Compound  Case  Theory  Remark  Result
ring-opening step cyclo[CCHCHCHCHCH]* -> CHCHCHCHCCH* on the Mo(111) surface  -  r²SCAN+rVV10//rev-vdW-DF2  the same calculation in rev-vdW-DF2 missed its lab check  activation barrier from the adsorbed reactant 0.58 eV
surface reaction CH3CHCH2N(CH3)CH3_ads → CH3CCH2N(CH3)CH3_ads + H_ads on NiSi(111), Ni/Si termination  -  rev-vdW-DF2  this method missed its lab check  activation barrier from the adsorbed reactant 1.22 eV
bond-breaking step RhCl(PF3)2* → Rh(PF3)2* + chlorine adatom on rhodium (111) with a preadsorbed CH3 density of 6.4 nm⁻²  surface cell area 1.57 nm²  RPBE//rev-vdW-DF2  the saddle has no imaginary mode on a rigid slab  activation barrier from the adsorbed reactant 0.24 eV; energy of the transition state relative to the gas-phase reactant -0.26 eV; energy of the transition state less that on the clean surface, both relative to the gas 1.35 eV
surface decomposition of CH3C(O)CC(CH3)O* to CH3CCC(CH3)O* + O* on the Al termination of RuAl(100)  -  r²SCAN+rVV10//rev-vdW-DF2  the same calculation in rev-vdW-DF2 missed its lab check  activation barrier from the adsorbed reactant 1.21 eV
the reaction HCOOH* → COOH* + H* on Ru(0001) precovered with 1.3 (EtCp) per nm²  1.59 nm² cell  rev-vdW-DF2  this method missed its lab check on clean surfaces' barriers  activation barrier from the adsorbed reactant 0.15 eV; reverse activation barrier from the separately adsorbed products 1.06 eV
Sc(CH3C(CH2)CH3)Br2* → ScBr2* + CH3C(CH2)CH3* on the Al/Sc-terminated Al3Sc(111) surface  -  rev-vdW-DF2  this method missed its lab check  activation barrier from the adsorbed reactant 0.76 eV
CH3N(ads) → CH3(ads) + N(ads) on the Cu(111) surface  -  rev-vdW-DF2  this method missed its lab check  activation barrier from the adsorbed reactant 2.13 eV
surface reaction COH_ads → CO_ads + H_ads on TiN(100), N/Ti termination  -  r²SCAN+rVV10//rev-vdW-DF2  the same calculation in rev-vdW-DF2 missed its lab check  activation barrier from the adsorbed reactant 0.86 eV
dissociation of adsorbed SiH2Br into adsorbed SiHBr and H on Si/Ti-terminated C54 TiSi2(131) (a < b < c setting)  -  r²SCAN+rVV10//rev-vdW-DF2  the same calculation in rev-vdW-DF2 missed its lab check; the barrier may be too low, as DFT didn't follow the whole path  activation barrier from the adsorbed reactant 0.35 eV
the reaction CH3CH2CH2* → CH3CHCH2* + H* on Si-terminated PtSi(011) (axes b < a < c)  -  rev-vdW-DF2  this method missed its lab check  activation barrier from the adsorbed reactant 1.28 eV
the reaction (Cp)* → CHCHCHCHCH* on Si-terminated TaSi2(10-12)  -  optB88-vdW//rev-vdW-DF2  the same calculation in rev-vdW-DF2 missed its lab check  activation barrier from the adsorbed reactant 1.10 eV
H abstraction from adsorbed cyclo[CCHCHCHCH] giving adsorbed cyclo[CCCHCHCH] and adsorbed H on Al-terminated θ-CuAl2(001)  -  RPBE//rev-vdW-DF2  the surface itself rearranges  activation barrier from the adsorbed reactant 1.26 eV
CH3CH2C(O)CHCCHC(ads) → CH3CH2C(O)CHCCC(ads) + H(ads) on the Ir(211) surface  -  RPBE//rev-vdW-DF2  -  activation barrier from the adsorbed reactant 0.88 eV
the reaction AlHF* → AlH* + F* on Al/Co-terminated CoAl(110)  -  optB88-vdW//rev-vdW-DF2  the same calculation in rev-vdW-DF2 missed its lab check  activation barrier from the adsorbed reactant 1.43 eV
H scission step AlH3(N(CH3)3)* → AlH2(N(CH3)3)* + H* on the Al/Ir termination of IrAl(110)  -  optB88-vdW//rev-vdW-DF2  the same calculation in rev-vdW-DF2 missed its lab check; it probably has a faster way to split  activation barrier from the adsorbed reactant 0.18 eV; energy of the transition state relative to the gas-phase reactant -3.31 eV
surface decomposition of SiHI* to SiH* + I* on the Si termination of Mo3Si(110)  -  r²SCAN+rVV10//rev-vdW-DF2  the same calculation in rev-vdW-DF2 missed its lab check  activation barrier from the adsorbed reactant 0.09 eV